First-principles data

Within DFT-PBE, In6GaAs7 (R3m) (+1% biaxial strain parallel to (0001)) is found to have a volume per atom of 29.2 Å³/atom.